Calculated properties

- Rb2U3RuO12 (R-3m): r²SCAN volume 17.8 Å³ per atom
- orthorhombic Np (Pnma, No. 62): r²SCAN colour CIELAB (L*) 84, colour CIELAB (a*) 0.00, colour CIELAB (b*) 2, colour CIELAB (C*) 2
- TiTaMoMn (F-43m): r²SCAN states at Fermi level with spin-orbit coupling 0.91 per eV per atom
- MnGaTaO6 (P42nm): r2SCAN+U calculated least direct gap 1.45 eV, calculated band gap with spin-orbit coupling 1.45 eV